Formula & Space group & Method & Remark & Result \\
\hline
SrPdSn$_2$Si & I4mm & HSE12s & without LO-TO splitting & highest phonon wavenumber at q = 0 (without LO–TO splitting) 319 cm^-1 \\
CaCoCu₂ & R3m & HISS & - & theoretical band gap E$_g$ 0.00 eV \\